Computed values

Formula, Symmetry, Case, Functional, Remark, Result
HCOOH adsorbed on Ru(0001) precovered with 9.8 CO per nm², -, 1.02 nm² cell, r²SCAN+rVV10//rev-vdW-DF2, the same calculation in rev-vdW-DF2 missed its lab check on clean surfaces, "chemisorption or physisorption energy (negative if bound) -1.41 eV; change in adsorbate binding energy from the clean surface (positive = weakened, negative = strengthened) -0.39 eV"
Si-I, -, "C-Co pair (C_Si–Co_i), charge 0, spin 1/2, about C2v symmetry, nucleus: Si with 4 Si at 2.33 to 2.40 Å and 1 Co at 2.34 Å, 2.34 Å from the atom with the most spin, mean of 2 alike", hybrid DFT (HSE06), the isotropic part lacks core polarization, smallest-magnitude principal value of the ²⁹Si hyperfine tensor -1.65 MHz; median-magnitude eigenvalue of A(²⁹Si) -2.91 MHz; ²⁹Si HF tensor principal value Aii (largest in magnitude) -13.0 MHz
gaseous SiEtCl2, -, name: dichloro(ethyl)silicon, PBE0-D3(BJ)//ωB97X-D3(BJ), this method's mean absolute error is over its lab check's limit, electron affinity E(optimized neutral) − E(optimized anion) 2.05 eV
amorphous In-Ga-O with In:Ga = 2:1, -, "In atom (neighbours O at 2.13, 2.14, 2.16, 2.19 and 2.23 Å; nearest metal Ga at 3.02 Å; 4.88 Å from the defect) at an O vacancy holding one H (charge 0; as H on metal; the missing O was bonded to 2 In and 2 Ga; nearest metals Ga at 1.9 Å, Ga at 2.1 Å, In at 2.2 Å, In at 2.6 Å and Ga at 3.4 Å)", LAK on r²SCAN geometries, a learned potential made the glass; it may ionize in a larger cell; this form is never the stable one in HSE06, spin-up minus spin-down s-electron count in the atomic PAW sphere 0.005 electrons; atomic p spin population (PAW sphere) 0.003 electrons; local d spin magnetization in the PAW sphere 0.001 electrons
amorphous In-Ga-O with In:Ga = 1:5, -, "H atom (no metal; nearest O at 2.12 and 2.59 Å) with the most spin in its sphere at interstitial H (charge 0; as unbonded H; nearest metals Ga at 2.2 Å, Ga at 2.9 Å, Ga at 3.0 Å, Ga at 3.1 Å and Ga at 3.1 Å)", HSE06 on r²SCAN geometries, a learned potential made the glass; this form is never the stable one in HSE06, A_iso(¹H) 1264 MHz; ¹H hyperfine interaction along the principal axis of weakest coupling 1259 MHz; ¹H hyperfine coupling tensor principal component (intermediate in magnitude) 1264 MHz; A_max(¹H) (hyperfine principal value of largest magnitude) 1269 MHz
P6_3mc AlN, -, "(0001)-oriented film, -2% biaxial strain", r²SCAN+rVV10, not checked against measurements, a-axis length 3.042 angstrom; c 5.025 angstrom
non-crystalline In–Ga–Zn oxide with [In]:[Ga]:[Zn] = 1:3:6, -, "O atom (bonded to 2 In and 2 Zn; 2.82 Å from the defect) at interstitial H (charge +1; as a hydroxyl; nearest metals Zn at 2.4 Å, Zn at 2.5 Å, Zn at 2.6 Å, Zn at 2.8 Å and Zn at 2.9 Å)", LAK on r²SCAN geometries, such values missed their lab check; a learned potential made the glass; includes a lasting rearrangement of the glass, ¹⁷O NMR quadrupolar coupling parameter C_Q 2.63 MHz
"hydroxylated α-Al2O3(0001), with 15.3 bridging OH per nm²", -, "O atom (in C3H9HfO3; bonded to C and Hf; accepting an H bond from O; one of 3 alike) of the adsorbed product of the step O-H* + Hf(OMe)4 → O-Hf(OMe)3* + MeOH, coverage 0.73 per nm²", r²SCAN ΔSCF on r²SCAN+rVV10 geometries, "its lab check passed, but had no case like this; the product may have lower forms", "EB(O 1s) (adsorbate-free surface E_vac = 0, calibrated to one experimental line) 535.08 eV; oxygen 1s core-electron binding energy shift (ΔCEBE) from the same level in the substrate 0.84 eV; initial-state term of ΔEB(O 1s) relative to the substrate line 0.61 eV; screening component of the substrate-referenced oxygen 1s binding-energy shift 0.23 eV"
bare Mo(110) slab, -, "O atom (in O2Ru; bonded to Ru, and to 3 Mo of the surface; one of 2 alike) of reacted RuO4 (split into ORu (on Mo) and 3 × O (on Mo)), adsorbed at an areal density of 0.89/nm²", r²SCAN ΔSCF on r²SCAN+rVV10 geometries, "its lab check passed, but had no case like this; other products may be lower", binding energy Eb of the oxygen 1s level with respect to the Fermi energy after calibration to one experimental line 530.54 eV
CuAu-type InGaAs2, -, "O dopant on an As site, ordered model with indium and gallium on alternate (001) planes (actual alloy mostly disordered), defect charge +1", DFT (r2SCAN), -, "2-atom average of the As net atomic charge (Bader) at 4.1 Å from the defect center -0.69 e; 2-atom average of the As net atomic charge (Bader) at 4.3 Å from the defect center -0.69 e; 2-atom average of the In net atomic charge (Bader) at 4.4 Å from the defect center 0.70 e; 2-atom average of the As net atomic charge (Bader) at 4.6 Å from the defect center -0.69 e; Q_As (Bader, single atom at r = 4.9 Å from the defect centre) -0.69 e"
SiBr2CH3* dissociation to CH3* + SiBr2* on NbSi2(10-12)-Si, -, -, r²SCAN+rVV10//rev-vdW-DF2, the same calculation in rev-vdW-DF2 missed its lab check, activation energy (Ea) relative to the adsorbed reactant state 1.01 eV
aqueous cleavage of the Si-Cl bond of Si(OSiH3)3-Cl (a cluster model of SiO2 with leftover Cl) by water (helped by HF), -, "with 3 extra explicit water molecules and 1 M etchant, via an associative route", ωB97M-V/SMD//B3LYP-D4, this method missed its lab check; the change with temperature is unreliable, "free energy of activation ΔG_act (80 °C, max. rise from reactants or any prior minimum) 65.6 kJ/mol; log10 k (Eyring, per bond, k in s⁻¹, 80 °C, 1 M etchant) 3.2"
a-Si3N4 surface at coverages of 4.3 nm⁻² for NH2 and 4.3 nm⁻² for NH, -, "Br atom (in Br3Hf; bonded to Hf) of reacted HfBr4 (split into Br3Hf (on N) and Br (on Si)), adsorbed at an areal density of 0.86/nm²", PBEsol ΔSCF on r²SCAN+rVV10 geometries, "its lab check passed, but had no case like this; one small patch, and a learned potential made the glass; the surface is metastable, as it has a lower form; other products may be lower", "EB(Br 3d5/2) (adsorbate-free surface E_vac = 0, calibrated to one experimental line) 72.69 eV"
bare W(110) slab, -, "surface W atom (bonded to 10 W, and to Si and Cl of the adsorbate; 0.1 Å above the adsorbate-free surface's top heavy atom) beside reacted Si(nPr)Cl3 (split into C3H7Si (on W) and 3 × Cl (on W)), adsorbed at an areal density of 0.88/nm²", r²SCAN ΔSCF on r²SCAN+rVV10 geometries, "its lab check passed, but had no case like this; other products may be lower", binding energy Eb of the tungsten 4f7/2 level with respect to the Fermi energy after calibration to one experimental line 31.24 eV; tungsten 4f7/2 core-electron binding energy shift (ΔCEBE) from the same level in the substrate -0.15 eV; initial-state term of ΔEB(W 4f7/2) relative to the substrate line -0.06 eV; screening component of the substrate-referenced tungsten 4f7/2 binding-energy shift -0.09 eV
a-InGaZnO4 with 6.9 OH/nm², -, "reaction O-AlCl2* + H2O → O-AlCl(OH)* + HCl (co-reactant's ligand exchange; following O-H* + AlCl3 → O-AlCl2* + HCl; the grafted Al is bonded to one O and one OH of the surface), surface cell area 1.16 nm²", ωB97M-V//r²SCAN+rVV10, not checked against measurements; one patch of a glass that a learned potential made, "adsorption energy prior to reaction, negative for binding -0.94 eV; overall reaction energy, from separated reactants to separated products 0.39 eV; overall reaction energy at the best site found, separated reactants to separated products 0.25 eV; reaction energy from separated reactants to adsorbed products, before desorption -0.03 eV; desorption energy E_des (gaseous product) 0.42 eV"
the gas-phase protolysis MoCl5 + HN(CH3)2 → Mo(N(CH3)2)Cl4 + HCl, -, -, ωB97M-V//ωB97X-D3(BJ), this method missed its lab check on transition metals' reaction enthalpies, molar reaction enthalpy ΔrH at T = 298 K -43.7 kJ/mol; reaction free energy ΔG at 100 °C and 1 bar -38.7 kJ/mol; reaction free energy ΔG at 200 °C and 1 bar -36.7 kJ/mol; reaction free energy ΔG at 300 °C and 1 bar -34.8 kJ/mol; reaction free energy ΔG at 400 °C and 1 bar -32.9 kJ/mol
the 180° domain wall on (100) in polar orthorhombic (Pca21) HfO2, -, "with the tetragonal pattern kept and the polar layers in register, strained across the polar axis by +1.5% along a and 0% along b", DFT (r2SCAN), not checked against measurements, "domain wall energy 241.4 mJ/m²; barrier to translate the whole wall by one step with each O remaining in its original cation tetrahedron 121.9 mJ/m²; polarization discontinuity across the wall, O retained in its cation tetrahedron 97.2 μC/cm²"
wurtzite Al0.75Sc0.25N containing 2.08 at.% boron relative to total cations, -, "relaxed lattice parameters and positions (zero stress), one Al35Sc12BN48 SQS, no configurational averaging", r²SCAN+rVV10, -, mean basal-plane Born effective charge of Al (⊥ c) 2.60 e; mean BEC of Al along c 2.75 e; mean basal-plane Born effective charge of Sc (⊥ c) 3.00 e; mean BEC of Sc along c 3.24 e; mean basal-plane Born effective charge of B (⊥ c) 2.61 e; mean BEC of B along c 2.36 e
the gas-phase abstraction SiH2(CH3)2 + OH → SiH(CH3)2 + H2O, -, -, ωB97M-V//ωB97X-D3(BJ), -, Eckart κ(T) for the highest transition state at T = 100 °C 1; Eckart κ(T) for the highest transition state at T = 200 °C 1; Eckart κ(T) for the highest transition state at T = 300 °C 1; Eckart κ(T) for the highest transition state at T = 400 °C 1
the reaction HI* → H* + I* on Si-terminated NiSi2(111), -, -, RPBE//rev-vdW-DF2, -, activation energy (Ea) relative to the adsorbed reactant state 0.26 eV; ETS − E(gas-phase reactant) 0.33 eV
aqueous-phase scission of the boron–oxygen bond in B(OH)2-OB(OH)2 (a molecular model for B2O3) by the F⁻ ion, -, "with 3 extra explicit water molecules and 1 M etchant, via an associative route", r²SCAN-D4/SMD//B3LYP-D4, this method missed its lab check; the change with temperature is unreliable, "log10 k (Eyring, per bond, k in s⁻¹, 80 °C, 1 M etchant) 2.4"
free-standing monolayer WSSe (Janus 2H), -, -, dielectric-dependent range-separated hybrid r²SCAN, such values missed their lab check, valence band edge position relative to vacuum -6.12 eV
cubic Cu, "Fm-3m, no. 225", "unsupported 4.05-nm-thick nanosheet with (110) faces, made, 32 atomic layers thick, [1-10] transport direction, T = 300 K", RPBE on rescaled r²SCAN geometries, not checked against measurements, conductance per unit width in the ballistic limit 58.7 G₀/nm; Sharvin conductance per unit area 1.09 ×10¹⁵ S/m²; ballistic conductance per unit area relative to bulk 0.978; σ/σ_bulk in the constant relaxation time approximation with τ = τ_bulk 0.940
non-crystalline In–Ga–Zn oxide with [In]:[Ga]:[Zn] = 4:2:3, -, "In atom (bonded to 5 O; to 6 O without the defect; 2.48 Å from the defect) at an O vacancy holding one H (charge +1; as H on metal; the missing O was bonded to 3 In and 1 Zn; nearest metals In at 1.9 Å, Zn at 2.0 Å, In at 2.5 Å, In at 3.1 Å and Zn at 3.5 Å)", LAK on r²SCAN geometries, "such values missed their lab check, which had only other elements; a learned potential made the glass", ¹¹⁵In C_Q 233 MHz